Simulation summary

r2SCAN run on TiW (space group Fd-3m) finished: density = 11.93 g cm⁻³, cohesive energy (E_coh) = 6.34 eV atom⁻¹, Fermi-level density of states = 1.382 per eV per atom
r2SCAN run on Zn3SeS2 (space group R3m) finished: density = 4.56 g cm⁻³, energy relative to competing phases = 13 meV per atom, cohesive energy (E_coh) = 3.07 eV atom⁻¹
r2SCAN run on monoclinic double perovskite strontium yttrium niobate finished: density = 5.34 g cm⁻³, energy relative to competing phases = -34 meV per atom, cohesive energy (E_coh) = 6.51 eV atom⁻¹
r2SCAN+rVV10 run on Sr3Bi2Te2S4 (space group R-3m) finished: density = 5.45 g cm⁻³, energy relative to competing phases = 12 meV per atom, cohesive energy (E_coh) = 4.07 eV atom⁻¹
r2SCAN run on KZrS2 (space group P63/mmc) finished: density = 3.59 g cm⁻³, energy relative to competing phases = 5 meV per atom, cohesive energy (E_coh) = 4.87 eV atom⁻¹, Fermi-level density of states = 0.41 per eV per atom
r2SCAN run on potassium iodate (KIO3) (space group Pnma) finished: density = 3.78 g cm⁻³, cohesive energy (E_coh) = 3.09 eV atom⁻¹ [lab value: KIO3 (monoclinic): density = 3.93 g/cm³ (305 K)]
PBEsol run on AgCu2S2 (space group P-421m) finished: density = 6.12 g cm⁻³, Fermi-level density of states = 0.93 per eV per atom
r2SCAN+rVV10 run on Ba2S3 (space group Ibam) finished: density = 3.57 g cm⁻³, energy relative to competing phases = 311 meV per atom, cohesive energy (E_coh) = 4.42 eV atom⁻¹ [lab value: Ba2S3 (I41md): density = 4.13 g/cm³ (single crystal, X-ray density, X-ray diffraction)]
r2SCAN run on uranium mononitride (UN) (space group R-3m) finished: density = 14.14 g cm⁻³, energy relative to competing phases = -113 meV per atom, cohesive energy (E_coh) = 6.64 eV atom⁻¹, Fermi-level density of states = 0.60 per eV per atom [lab value: UN (Fm-3m): cohesive energy = 1286 kJ/mol (heats of formation); UN (cubic, Fm-3m): density = 14.32 g/cm³]
r2SCAN run on Cs2BrClF2 (space group P4/mmm) finished: density = 3.95 g cm⁻³, energy relative to competing phases = 5 meV per atom, cohesive energy (E_coh) = 2.96 eV atom⁻¹
r2SCAN+rVV10 run on K3Li2Th3P4 (space group P-3m1) finished: density = 4.42 g cm⁻³, cohesive energy (E_coh) = 4.32 eV atom⁻¹, Fermi-level density of states = 0.477 per eV per atom
optB86b-vdW run on Zr2PTe2 (space group P-3m1) finished: density = 6.18 g cm⁻³, energy relative to competing phases = 6 meV per atom, Fermi-level density of states = 0.39 per eV per atom
r2SCAN+rVV10 run on K3RhH6F12 (space group R-3) finished: density = 2.86 g cm⁻³, energy relative to competing phases = 12 meV per atom, cohesive energy (E_coh) = 3.66 eV atom⁻¹
r2SCAN run on Mg2Ti4C3O3 (space group Pmma) finished: density = 4.54 g cm⁻³, energy relative to competing phases = 67 meV per atom, cohesive energy (E_coh) = 6.39 eV atom⁻¹, Fermi-level density of states = 0.16 per eV per atom
r2SCAN run on indium monosulfide (InS) (space group R3m) finished: density = 4.44 g cm⁻³, cohesive energy (E_coh) = 3.38 eV atom⁻¹ [lab value: InS (Pnnm): density = 5.18 g/cm³]
PBEsol run on CaMg2Si3 (space group P6/mmm) finished: density = 2.46 g cm⁻³, Fermi-level density of states = 0.46 per eV per atom
r2SCAN+rVV10 run on Ta4CoSi (space group P4/mcc) finished: density = 14.32 g cm⁻³, energy relative to competing phases = 24 meV per atom, cohesive energy (E_coh) = 7.61 eV atom⁻¹, Fermi-level density of states = 0.71 per eV per atom
r2SCAN+rVV10 run on CuSi2P3 (space group Cmc2_1) finished: density = 3.32 g cm⁻³, energy relative to competing phases = 9 meV per atom, cohesive energy (E_coh) = 4.33 eV atom⁻¹
vdW-DF3-opt2 run on chlorine nitrate (NO3Cl) (space group P2_1) finished: density = 2.02 g cm⁻³
r2SCAN run on CaHgGeO4 (space group Cmcm) finished: density = 6.42 g cm⁻³, cohesive energy (E_coh) = 4.46 eV atom⁻¹
r2SCAN+rVV10 run on NaGeAs (space group P6_3mc) finished: density = 4.09 g cm⁻³, cohesive energy (E_coh) = 3.10 eV atom⁻¹
r2SCAN run on dicalcium nitride (Ca2N) (space group Fd-3m) finished: density = 2.26 g cm⁻³, energy relative to competing phases = 17 meV per atom, cohesive energy (E_coh) = 3.87 eV atom⁻¹, Fermi-level density of states = 0.06 per eV per atom
r2SCAN run on NaPS2 (space group C2/c) finished: density = 2.04 g cm⁻³, energy relative to competing phases = 26 meV per atom, cohesive energy (E_coh) = 3.37 eV atom⁻¹
r2SCAN+rVV10 run on NaNbO2F2 (space group Pc) finished: density = 3.96 g cm⁻³, energy relative to competing phases = 38 meV per atom, cohesive energy (E_coh) = 5.64 eV atom⁻¹
r2SCAN+rVV10 run on La3AlCl3 (space group Pm-3m) finished: density = 4.27 g cm⁻³, energy relative to competing phases = 24 meV per atom, cohesive energy (E_coh) = 4.70 eV atom⁻¹, Fermi-level density of states = 0.22 per eV per atom
r2SCAN+D4 run on SiICl (space group P2_1/m) finished: density = 3.17 g cm⁻³, energy relative to competing phases = 64 meV per atom
optB86b-vdW run on Be(NO3)2 (space group I-42d) finished: density = 1.18 g cm⁻³, energy relative to competing phases = 29 meV per atom
r2SCAN run on tetragonal LaC2 (space group I4/mmm) finished: density = 5.26 g cm⁻³, energy relative to competing phases = -16 meV per atom, cohesive energy (E_coh) = 6.71 eV atom⁻¹, Fermi-level density of states = 0.33 per eV per atom [lab value: density = 5.29 g/cm³ (tetragonal, 298 K)]
r2SCAN run on LiBaPt (space group P-6m2) finished: density = 7.32 g cm⁻³, energy relative to competing phases = 74 meV per atom, cohesive energy (E_coh) = 3.66 eV atom⁻¹, Fermi-level density of states = 0.76 per eV per atom
r2SCAN+rVV10 run on RbNa2Nb3O9 (space group Cm) finished: density = 4.82 g cm⁻³, cohesive energy (E_coh) = 6.02 eV atom⁻¹
vdW-DF3-opt2 run on LiNO3·H2O (space group Imm2) finished: density = 1.93 g cm⁻³, energy relative to competing phases = 42 meV per atom
r2SCAN run on Zn2Ga2Te5 (space group Imm2) finished: density = 5.46 g cm⁻³, energy relative to competing phases = 33 meV per atom, cohesive energy (E_coh) = 2.68 eV atom⁻¹